Simulation summary

Within DFT-LDA, Ga2B2N3P (Pmm2) (at 2 GPa) is found to have a conduction-band effective mass of 0.39 m₀.